{"compound": "Si3H8* → SiH3SiH2* + SiH3* step on Si-terminated tetragonal-phase WSi2(112) at a pre-coverage of 14.5 Si nm⁻²", "system": "in-plane cell area 1.24 nm²", "method": "optB88-vdW//rev-vdW-DF2", "remark": "the same calculation in rev-vdW-DF2 missed its lab check on clean surfaces' barriers; the surface itself rearranges; the layer rearranges into a lower form than its reference; an adsorbed state may be short-lived; the search may have missed a lower arrangement of the layer", "forward activation barrier from the adsorbed reactant [eV]": 1.13}
{"compound": "reaction MoO2Cl2* → MoO2Cl* + Cl* on Si-terminated tetragonal MoSi2(112) precovered with 4.0 N(CH3)2 per nm²", "system": "in-plane cell area 1.24 nm²", "method": "RPBE//rev-vdW-DF2", "remark": "the surface itself rearranges; it may split as it lands; the saddle has no imaginary mode on a rigid slab", "forward activation barrier from the adsorbed reactant [eV]": 0.18}
{"compound": "the reaction SiH3Cl* → SiH2Cl* + H* on Si-terminated CoSi2(111) precovered with 1.8 PF3 per nm²", "system": "1.12 nm² cell", "method": "RPBE//rev-vdW-DF2", "remark": "the saddle is mainly another motion than the bond's breaking; DFT didn't follow the whole path; the reactant is unbound in this method, so this means little", "forward activation barrier from the adsorbed reactant [eV]": 0.66}
{"compound": "reaction MoCp2Cl2* → Mo(cyclo[CCHCHCHCH])CpCl2* + H* on Mo(110) precovered with 11.4 H per nm²", "system": "in-plane cell area 1.75 nm²", "method": "optB88-vdW//rev-vdW-DF2", "remark": "the same calculation in rev-vdW-DF2 missed its lab check on clean surfaces' barriers; an adsorbed state may be short-lived", "forward activation barrier from the adsorbed reactant [eV]": 1.10}
{"compound": "reaction Al(dmap)Cl2* → Al(dmap)Cl* + Cl* on Al/Cu-terminated θ-CuAl2(101)", "system": "dmap: 1-dimethylamino-2-propoxide", "method": "optB88-vdW//rev-vdW-DF2", "remark": "the same calculation in rev-vdW-DF2 missed its lab check", "forward activation barrier from the adsorbed reactant [eV]": 0.38, "apparent activation barrier, referenced to the gas-phase reactant [eV]": -1.40}
{"compound": "the reaction Al(CH2CHCH2)(CH3)* → Al(CH2CHCH2)* + CH3* on Al-terminated Ni2Al3(10-11)", "method": "RPBE//rev-vdW-DF2", "remark": "the barrier may be too low, as DFT didn't follow the whole path", "forward activation barrier from the adsorbed reactant [eV]": 0.73}
{"compound": "elementary step CHCNH* + * → CCNH* + H* on Pt(111)", "method": "rev-vdW-DF2", "remark": "this method missed its lab check", "forward activation barrier from the adsorbed reactant [eV]": 0.84}
{"compound": "CH3OH* dissociation into CH2OH* + H* on the Rh(211) surface at an acac coverage of 1.7 nm⁻²", "system": "1.78 nm² cell, acac: acetylacetonate", "method": "r²SCAN+rVV10//rev-vdW-DF2", "remark": "the same calculation in rev-vdW-DF2 missed its lab check on clean surfaces' barriers; the barrier may be too high, as the path starts above the reactants' lowest state; the slab's lower magnetic state isn't used", "forward activation barrier from the adsorbed reactant [eV]": 0.76, "reverse activation barrier from the separately adsorbed products [eV]": 0.95}